Re3Si4 in No. 139, on the lattice of Mn3Si4 by DFT-PBEsol (remark: without LO-TO splitting) → maximum zone-center phonon frequency (no LO-TO splitting) 554 cm⁻¹
IrLiRb2Br6 in No. 164, +2.4% biaxial strain in the (11-20) plane by DFT-PBEsol (remark: without LO-TO splitting) → maximum zone-center phonon frequency (no LO-TO splitting) 259 cm⁻¹
La2CdSiO6 in No. 148 by DFT-PBEsol → average electron effective mass 0.67 mₑ
In2Al2P3As in R3m, +1% uniaxial strain along [0001] by DFT-PBEsol (remark: doubtful) → mean high-frequency relative permittivity 10.17, long-wavelength index of refraction (isotropic average) 3.188